Calculated properties

r²SCAN on HSE06 geometries gives the Zn(Si)–As(Si) pair in Si (silicon) (charge +1, spin 1, about C3v symmetry, nucleus: Si with 4 Si at 2.35 to 2.36 Å, 5.95 Å from the atom with the most spin, mean of 3 alike) (remark: the ground state is unsure; probably depends on the cell's size) an atomic spin population (Voronoi partitioning) of 0.023 electrons.